## amorphous indium gallium zinc oxide with an atomic ratio of In:Ga:Zn = 5:1:3, O atom (bonded to 2 In and 2 Zn; 3.36 Å from the defect) at an O vacancy (charge 0; the missing O was bonded to 3 In and 1 Zn; nearest metals Zn at 1.7 Å, In at 2.0 Å, In at 2.2 Å, In at 2.8 Å and Zn at 3.0 Å)
HSE06 on r²SCAN geometries results
remark: such values missed their lab check; a learned potential made the glass; it may ionize in a larger cell; the sign means little, as η is near 1
quadrupole coupling C_Q of ¹⁷O: 2.11 MHz

## CoSi₂ (cobalt disilicide) (No. 225), one B atom captured by the Si monovacancy, B adjacent to 4 Co and 3 Si, including the cost of creating the vacancy, B₂H₆ as B source with H₂ as by-product, elemental reservoir for the removed Si
r²SCAN+rVV10 on rescaled r²SCAN geometries results
remark: not checked against measurements
solution energy (without zero-point energy): 1.87 eV
solution energy (with zero-point energy from r2SCAN): 1.50 eV